Neutral antisite mercury on the barium sublattice (Hg(Ba)) (7-fold site) in Ba2HgSb2 (space group Cmc21, orthorhombic) (calculated in a cell of 30 atoms) was studied in r²SCAN, where its mean outward relaxation of the nearest neighbours around the defect equals -0.125 Å and its maximum host-atom displacement Δr_max equals 0.612 Å.
Within r²SCAN, neutral antisite zirconium on the lanthanum sublattice (Zr(La)) in La2ZrPd9 (space group P4/mmm, tetragonal) (calculated in a cell of 24 atoms) is found to have a mean outward relaxation of the nearest neighbours around the defect of -0.071 Å and a maximum host-atom displacement Δr_max of 0.115 Å.